compound	symmetry	system	functional	mean Te 3d5/2 core-level binding energy from core-hole calculations [eV]	ΔEB of Te 3d5/2 (max − min over sites) [eV]
ZrGeTe₄	Cmc2₁	element: Te	r2SCAN, with a core hole	572.63	0.80